Calculated properties

Rh$_{2}$Pt$_{3}$ intermetallic [I4/mmm], (110) slab, slab thickness = 3.9 Å
functional: HSE06
remark: doubtful: it includes the strain energy of another functional's geometry
surface energy σ: 2.25 J/m²

ordered SrSe$_{0.8}$Te$_{0.2}$ [I4/m], (001) slab, slab thickness = 6.3 Å
functional: MACE-MPA-0 (machine-learned potential)
surface energy σ: 0.31 J/m²

cobaltite (cobalt sulfarsenide), (010) slab, slab thickness = 16.5 Å
functional: r2SCAN+rVV10
surface energy σ: 1.68 J/m²

Rb2HfF6 [P-3m1], (11-20) surface, 12.2 Å film
functional: OFR2
remark: doubtful: it includes the strain energy of another functional's geometry
surface energy σ: 0.33 J/m²

sodium gallium iodide Na$_{4}$GaI$_{5}$ [C2/m], (110) slab, slab thickness = 8.6 Å
functional: PET-OMat-S (machine-learned potential)
surface energy σ: 0.18 J/m²

Al2MnWO8 (100) [Cmmm, #65], thickness t = 9.3 Å
functional: AM05
remark: doubtful: it includes the strain energy of another functional's geometry
surface energy σ: 2.25 J/m²

barium thorium copper selenide Ba$_{2}$ThCu$_{2}$Se$_{5}$ [C2/m], (010) slab, slab thickness = 4.2 Å
functional: HSE06
surface energy σ: 0.48 J/m²

Pb$_{4}$SnSeTe$_{4}$ [I4mm], (110) slab, slab thickness = 9.5 Å
functional: PBEsol
surface energy σ: 0.22 J/m²

hafnium zirconium molybdenum carbide HfZr$_{2}$MoC$_{4}$ [R3m], (11$\bar{2}$0) slab, slab thickness = 6.5 Å
functional: MACE-MPA-0 (machine-learned potential)
surface energy σ: 2.72 J/m²

ScPt$_{3}$Al$_{2}$ intermetallic [P6$_{3}$/mmc], (10$\bar{1}$0) slab, slab thickness = 11.1 Å
functional: HSE12s
remark: doubtful: it includes the strain energy of another functional's geometry
surface energy σ: 2.10 J/m²

lead cadmium sulfide Pb$_{2}$CdS$_{3}$ [Cmcm], (001) slab, slab thickness = 5.8 Å
functional: HSE12
remark: doubtful: it includes the strain energy of another functional's geometry
surface energy σ: 0.08 J/m²

GdTlSe2 [R-3m], (11-20) surface, 8.3 Å film
functional: r2SCAN
remark: doubtful: it includes the strain energy of another functional's geometry
surface energy σ: 0.60 J/m²

double perovskite LiLa$_{2}$SbO$_{6}$, (010) slab, slab thickness = 11.5 Å
functional: HSE06
surface energy σ: 1.14 J/m²

V$_{7}$W$_{2}$Mo$_{2}$ intermetallic [C2/m], (001) slab, slab thickness = 17.1 Å
functional: PET-OMat-S (machine-learned potential)
surface energy σ: 2.86 J/m²

Ta$_{3}$Nb$_{2}$Au intermetallic [P4/mmm], (110) slab, slab thickness = 9.4 Å
functional: HSE06
remark: doubtful: it includes the strain energy of another functional's geometry
surface energy σ: 2.40 J/m²

Sr$_{3}$PdCu intermetallic [P2$_{1}$/m], (010) slab, slab thickness = 8.3 Å
functional: PBEsol
surface energy σ: 0.69 J/m²

K3OBr [P4/mbm], (100) surface, 10.9 Å film
functional: SevenNet-0 (machine-learned potential)
surface energy σ: 0.19 J/m²

ZrNiGa intermetallic [P$\bar{6}$2m], (10$\bar{1}$0) slab, slab thickness = 11.8 Å
functional: PET-MAD-S 1.6 (machine-learned potential)
surface energy σ: 2.26 J/m²

In$_{4}$GaPAs$_{4}$ [Cm], (010) slab, slab thickness = 4.2 Å
functional: r2SCAN
surface energy σ: 0.49 J/m²

AgCu$_{6}$ intermetallic [Immm], (110) slab, slab thickness = 10.5 Å
functional: r2SCAN
surface energy σ: 1.39 J/m²

Ag$_{2}$Cu$_{3}$ intermetallic [P4/mmm], (100) slab, slab thickness = 9.8 Å
functional: HSE06
remark: doubtful: it includes the strain energy of another functional's geometry
surface energy σ: 1.14 J/m²

MgAg$_{2}$GeO$_{4}$ [I$\bar{4}$], (100) slab, slab thickness = 10.0 Å
functional: HSE06
remark: doubtful: it includes the strain energy of another functional's geometry
surface energy σ: 0.95 J/m²

Hg3ZrSe2Br6 [P21/c], (001) surface, 20.3 Å film
functional: r2SCAN+D3(BJ)-ATM
remark: doubtful: it includes the strain energy of another functional's geometry
surface energy σ: 0.31 J/m²

ScHfCo$_{2}$ intermetallic [P4/mmm], (110) slab, slab thickness = 4.4 Å
functional: PET-OMat-S (machine-learned potential)
surface energy σ: 1.53 J/m²

TiNb3C2As2 [P3m1], (11-20) surface, 6.5 Å film
functional: HSE06
remark: doubtful: it includes the strain energy of another functional's geometry
surface energy σ: 2.47 J/m²

Sc$_{4}$FeRh$_{3}$ intermetallic [I4/mmm], (100) slab, slab thickness = 8.9 Å
functional: HSE06
remark: doubtful: it includes the strain energy of another functional's geometry
surface energy σ: 1.57 J/m²

rock-salt yttrium monosulfide, (001) slab, slab thickness = 8.2 Å
functional: r2SCAN+SOC
remark: doubtful: it includes the strain energy of another functional's geometry
surface energy σ: 0.65 J/m²

Ru$_{2}$CoAl$_{3}$ intermetallic [P4/nmm], (100) slab, slab thickness = 10.4 Å
functional: PBEsol
surface energy σ: 2.54 J/m²

LaAgInGa [F-43m], (110) surface, 10.0 Å film
functional: HSE12+SOC
remark: doubtful: it includes the strain energy of another functional's geometry
surface energy σ: 0.74 J/m²

Pd$_{4}$Cu$_{3}$In$_{2}$ intermetallic [C2/m], (100) slab, slab thickness = 8.0 Å
functional: r2SCAN+SOC
remark: doubtful: it includes the strain energy of another functional's geometry
surface energy σ: 1.43 J/m²

magnesium hafnium carbide MgHf$_{2}$C [R3m], (11$\bar{2}$0) slab, slab thickness = 6.5 Å
functional: HSE06
remark: doubtful: it includes the strain energy of another functional's geometry
surface energy σ: 2.06 J/m²

potassium hexafluorozirconate [C2/c], (010) slab, slab thickness = 11.4 Å
functional: HSE06
surface energy σ: 0.29 J/m²